Q: What does DFT-PBE give for CoCu (Cmmm)?
A: The magnetic moment per atom is 0.82 μB per atom.

Q: What does DFT-PBE give for Al4GeO8 (C2/m)?
A: The computed VBM–CBM gap is 3.71 eV.

Q: What does DFT-PBE give for BaCaZr2O6 (Cmmm) (remark: doubtful: it includes the strain energy of another functional's geometry)?
A: The ΔHf is -3.22 eV atom⁻¹.

Q: What does PBE+D3(BJ) give for Sn4S7Se (Cm) (-3% biaxial strain in the (100) plane) (remark: doubtful)?
A: The harmonic mean of the directional hole effective masses is 0.496 m₀.

Task: estimate the r2SCAN+rVV10 result for CdZnO2 (Pmc21) (remark: doubtful: it includes the strain energy of another functional's geometry).
Answer: ΔHf -1.44 eV atom⁻¹

Q: What does DFT-PBEsol give for Li6CdIn5 (P3m1) (-2.4% biaxial strain in the (0001) plane)?
A: The strain perpendicular to the (0001) plane is 0.477 %.

Task: estimate the DFT-PBE result for H2NbSbO6 (R-3).
Answer: harmonic mean of the directional hole effective masses 1.132 m₀

Task: estimate the EAM (force field) result for Co2Pt2PdNi (C2/m) (remark: without LO-TO splitting).
Answer: highest optical phonon frequency at Γ 257 1/cm

Q: What does DFT-PBEsol give for Hg6S5Se (P3m1)?
A: The mass density is 7.652 g/cm³, the nearest-neighbor distance averaged over all atoms is 2.557 Å, the cell parameter a is 4.193 Å, the c-axis length is 20.57 Å and the ⟨dNN⟩ (Hg site, 4-fold coordination) is 2.569 Å.

Task: estimate the HSE06@PBE result for Pb2HfZrO6 (P4/mmm) (at 8 GPa).
Answer: computed minimum direct energy gap 3.510 eV

Q: What does DFT-PBEsol give for WTi2ZrN4 (P2/m)?
A: The average volume per atom is 10.1 Å^3/atom.

Q: What does WC give for silicon dioxide (SiO2) (Ima2) (-0.8% biaxial strain in the (001) plane) (remark: doubtful)?
A: The harmonic mean of the directional hole effective masses is 3.626 m₀.

Task: estimate the HSE06@PBE result for YAlGa2N4 (I-4) (+1.6% uniaxial strain along [001], other dimensions held).
Answer: computed VBM–CBM gap 3.12 eV

Task: estimate the DFT-r2SCAN result for TaTiRu2Rh2Co2 (Pmmm).
Answer: DOS within ~0.2 eV of EF 0.937 states/eV per atom

Task: estimate the DFT-PBEsol result for Hf5NbN6 (C2/m) (+1% uniaxial strain along [100]).
Answer: average volume per atom 11.2 Å^3/atom

Q: What does PBE+D3(BJ) give for MgZnO2 (R-3m)?
A: The average volume per atom is 9.7 Å^3/atom.